Calculated properties

1. non-crystalline In-Zn oxide of metal composition In:Zn = 1:1, In atom (bonded to 6 O; 2.84 Å from the defect) at interstitial H (charge -1; as a hydroxyl; nearest metals In at 2.5 Å, In at 2.7 Å, In at 2.8 Å, In at 2.8 Å and In at 3.1 Å): DFT (r2SCAN) (remark: not checked against measurements; a learned potential made the glass; it may ionize in a larger cell; metals trap two of the electrons, and in HSE06 such forms are almost never as stable as charge +1; without the cell's charged background, about 0.2 eV higher per unit of positive charge; with the core hole its sign may differ) initial-state ΔBE(In 1s) vs. the In mean in the defect-free film -0.02 eV, initial-state ΔBE(In 1s) vs. the same atom without the defect -0.15 eV
2. solid Rh(C9H15O2)3 (C9H15O2 has SMILES CCCCC(C(C)=O)=C(C)[O-]), molecular solid, space group: P-1, formula units per primitive cell: 2, packing: hypothetical, from the Co analog: rev-vdW-DF2 (remark: this method missed its lab check on differences between like compounds; this functional's sublimation energies depend on the pseudopotentials) magnitude of the static lattice energy (vibrations neglected) 205.6 kJ mol⁻¹, sublimation enthalpy at 298 K, estimated as the static lattice energy magnitude minus 2RT 200.6 kJ mol⁻¹, cohesive energy of the crystal relative to unrelaxed molecules 221.0 kJ mol⁻¹, molecular relaxation energy (gas-phase minimum minus isolated molecule at its crystal geometry) -15.4 kJ mol⁻¹
3. bare, unpassivated amorphous Al2O3, C atom (bonded to 2 H, C and Zn) of intact adsorbed ZnEt2, surface concentration Γ = 0.90 nm⁻²: r2SCAN+rVV10 (remark: one small patch, and a learned potential made the glass; at best metastable, as a reacted form is lower; a bond of the surface opens) bond distance R(C–H) 1.10 angstrom, C-C bond distance 1.53 angstrom, bond distance R(C–Zn) 1.98 angstrom, height above the topmost non-hydrogen atom of the adsorbate-free surface 1.6 angstrom
4. non-crystalline In-Zn oxide of metal composition In:Zn = 5:1, In atom (bonded to 5 O at 2.02 to 2.36 Å), defect-free, melt-quenched sample 4: DFT (r2SCAN) (remark: such values missed their lab check, which had only other elements; a learned potential made the glass; the sign means little, as η is near 1) QCC C_Q for In-115 325 MHz, quadrupole asymmetry parameter η 0.93
5. tetragonal SrTiO3(001) with TiO2 termination, initially bare, after uptake of 5.0 HBr/nm², lateral cell area of 1.21 nm²: r2SCAN+rVV10 (remark: a rebuilt layer, which a real surface needn't reach; from a provisional projection) average H–O ICOHP of added H bonded to 1 O -8.97 eV, mean ICOBI per H–O bond, added H with 1 O neighbours 0.73
6. dissociation of adsorbed CH3CCH into adsorbed CH2CCH and H on Ir(100): harmonic transition-state theory on rev-vdW-DF2 (remark: this method missed its lab check on barriers) base-10 logarithm of the forward reaction rate constant in s⁻¹ at 200 °C 7.1, base-10 logarithm of the forward reaction rate constant in s⁻¹ at 300 °C 8.1, base-10 logarithm of the forward reaction rate constant in s⁻¹ at 400 °C 8.8, log10 of the reverse rate constant in s⁻¹ at 300 °C, per site at unit coverages 6.3, log10 of the reactive uptake coefficient per gas-surface collision at T = 300 °C 0.0
7. pristine Ru(0001), band of the rock of CH3 bonded to three Ru (2 modes per cell) at the reacting site before the step Me* → CH2* + H* (earlier: Me is adsorbed alone), lateral cell size 1.0 nm²: rev-vdW-DF2 (remark: not checked against measurements) infrared band strength per cell for out-of-plane polarisation 0.0 km/mol
8. monoclinic HfO2 [P21/c], C on O's site next to Ta on Hf's site, charge 0, spin 1/2, on the O site with 4 Hf at a mean 2.20 Å, about C1 symmetry, nucleus: Hf with 6 O at 2.03 to 2.25 Å and 1 C at 2.34 Å, 2.34 Å from the atom with the most spin: r2SCAN on HSE06 geometries (remark: this charge is never the stable one) spin-up minus spin-down electron count in the atom's Voronoi cell 0.072 electrons